We ran DD-r²SCANH with spin-orbit coupling on Hg2CdF6 in I4/mmm and found that its lowest direct band-to-band transition energy minus band gap in DD-r2SCANH is 0.00 eV.

When TlGaF4 in Pnma, no. 62 is calculated with DD-r²SCANH with spin-orbit coupling, the lowest direct band-to-band transition energy minus band gap in DD-r2SCANH is 0.00 eV.

When rhombohedral LaAlO3 in R-3c is calculated with DD-r²SCANH with spin-orbit coupling, the lowest direct band-to-band transition energy minus band gap in DD-r2SCANH is 0.01 eV.

We ran DD-r²SCANH with spin-orbit coupling on layered antiperovskite Li7O2Br3 in I4/mmm, no. 139 and found that its lowest direct band-to-band transition energy minus band gap in DD-r2SCANH is 0.19 eV.

When BaCeO3 in Pnma is calculated with DD-r²SCANH with spin-orbit coupling, the lowest direct band-to-band transition energy minus band gap in DD-r2SCANH is 0.00 eV.

When B2S2O9 in C2, no. 5 is calculated with DD-r²SCANH, the lowest direct band-to-band transition energy minus band gap in DD-r2SCANH is 0.31 eV.

We ran DD-r²SCANH with spin-orbit coupling on LaYAl2O6 in Pmn21, no. 31 and found that its lowest direct band-to-band transition energy minus band gap in DD-r2SCANH is 0.00 eV.

We ran DD-r²SCANH on NaVO2(OH)2 in Pbcn and found that its lowest direct band-to-band transition energy minus band gap in DD-r2SCANH is 0.00 eV.

We ran DD-r²SCANH with spin-orbit coupling on K2NiF4-type cesium tetrachlorocadmate and found that its lowest direct band-to-band transition energy minus band gap in DD-r2SCANH is 0.47 eV.

We ran DD-r²SCANH with spin-orbit coupling on sulvanite-type copper vanadium selenide and found that its lowest direct band-to-band transition energy minus band gap in DD-r2SCANH is 0.36 eV.

We ran DD-r²SCANH with spin-orbit coupling on ZrCl2 in R-3m and found that its lowest direct band-to-band transition energy minus band gap in DD-r2SCANH is 0.63 eV.

When BaBr2·2H2O in P4/nmm is calculated with DD-r²SCANH with spin-orbit coupling, the lowest direct band-to-band transition energy minus band gap in DD-r2SCANH is 0.00 eV.